| crystal | symmetry | functional | remark | net magnetic moment [μB/atom] | experiment |
|---|---|---|---|---|---|
| nadorite (PbSbO2Cl) | - | r2SCAN+U | - | 0.00 | - |
| barium fluoride | P-62m | GGA-PBE | - | 0.00 | - |
| LiMgTiOsO6 | R3 | r²SCAN | - | 0.00 | - |
| scheelite-type hafnium germanate | - | GGA-PBE | - | 0.00 | - |
| CaCu5-type LaCo5 | P6/mmm | GGA-PBE | - | 1.16 | saturation moment per atom = 1.21 μB |
| Nb3Ni20Be6 | Fm-3m | r²SCAN | - | 0.00 | - |
| Ca3ZnAlAs4 | C2 | r²SCAN | - | 0.00 | - |
| cobalt manganite | I41/amd | r2SCAN+U+rVV10 | the magnetic order is undecided | 0.00 | CoMn2O4 (spinel): saturation moment per atom = 0.014 μB (4 K) |
| CaY2Te4 | C2/m | r2SCAN+rVV10 | - | 0.00 | - |
| magnesium pyrosulfate | Cmcm | r²SCAN | - | 0.00 | - |
| Cu4MnSe4 | P-43m | r²SCAN | - | 0.00 | - |
| Lu2TiO5 | P21/m | r²SCAN | - | 0.00 | - |